gaseous GeH3(NHMe), name: (methylamino)germane; binary-encounter-Bethe (BEB) theory on Hartree-Fock orbitals with an ωB97M-V threshold (remark: not checked against measurements); total ionisation cross section σ_ion for 70 eV electrons: 9.72 Å²; total ionisation cross section σ_ion for 100 eV electrons: 9.32 Å²; total ionisation cross section σ_ion for 200 eV electrons: 7.22 Å²; total ionisation cross section σ_ion for 500 eV electrons: 4.15 Å²; total ionisation cross section σ_ion for 1000 eV electrons: 2.49 Å²
unsupported 6-cation-layer ZrO₂ (100) slab cleaved from the monoclinic P21/c phase, 1×2 cell, bare; r2SCAN+rVV10 (remark: not checked against measurements); average bond length in cation layer 1 from the surface (averaged over both surfaces): 2.086 angstrom; average bond length in cation layer 2 from the surface (averaged over both surfaces): 2.139 angstrom; average bond length in cation layer 3 from the surface (averaged over both surfaces): 2.143 angstrom
MFM capacitor at V = 0 (film: Pca21 ZrO₂ (001), both electrodes: IrO₂ (100) with O termination), 8 cation planes thick, rutile IrO2 strained to fit the film, single domain, polarization counted from cubic fluorite, polarity named as it started, at the interface that the polarization points toward; r2SCAN+rVV10 (remark: not checked against measurements; the film didn't stay uniform, so its phase and any polarization are only the starting ones; an electrode reconstructed; an interface reacted; the film reconstructed here); N_contacts/A for O(film)–Ir(electrode): 7.5 per nm²; closest O(film)···Ir(electrode) contact: 1.95 angstrom; mean interfacial bond length between film O and electrode Ir: 2.00 angstrom; N_contacts/A for Zr(film)–O(electrode): 10.0 per nm²; closest Zr(film)···O(electrode) contact: 2.04 angstrom; mean interfacial bond length between film Zr and electrode O: 2.27 angstrom
WF₆ + SiH₂Cl₂ → WHF₅ + SiHCl₂F ligand-exchange transition state in the gas phase, singlet path; ωB97X-D3(BJ); abs(ν_imag): 66 1/cm; length of the extra tungsten-silicon bond connecting the two reaction partners: 3.02 angstrom; MBO of the extra W–Si bond between the two reactants: 0.17; q_Hirshfeld (first reactant fragment): -0.01 e
MoH₂⁺ (rearranged) + O + 2e⁻ channel in the electron ionization of gas-phase Mo(O)H₂; ωB97M-V//ωB97X-D3(BJ) (remark: not checked against measurements); thermochemical threshold at 0 K: 13.34 eV
In-Ga-O in the amorphous phase (In:Ga at. ratio 1:1), O atom (bonded to 3 In and 1 Ga; 3.25 Å from the defect) at interstitial H (charge +1; as a hydroxyl; nearest metals Ga at 2.4 Å, In at 2.7 Å, In at 2.8 Å, Ga at 3.1 Å and Ga at 3.3 Å); r²SCAN (remark: such values missed their lab check; a learned potential made the glass); ¹⁷O quadrupole coupling constant (C_Q): 3.38 MHz; electric field gradient asymmetry parameter: 0.75
gas-phase dissociative electron attachment e⁻ + Ir(Me-amd)(C2H4) → Ir(C2H4) + Me-amd⁻, Me-amd: N,N'-dimethylacetamidinato; PBE0-D3(BJ)//ωB97X-D3(BJ) (remark: not checked against measurements); thermochemical threshold at 0 K: 2.03 eV
substitutional Al on the Mo site at the (112)[1-10] symmetric tilt grain boundary of C11b MoSi₂, 4.89 solute atoms per nm²; r2SCAN + Landauer transport (remark: this method missed its lab check on pure metals' clean boundaries; may not be converged; sensitive to the cell, as the crystal has few channels); Δγ_GB (specific resistance change from the clean GB): -2.8 fΩ m²; area-specific resistance: 12.1 fΩ m²; mean reflection coefficient for electrons: 61.2 %; Landauer G/A: 0.05058 ×10¹⁵ S/m²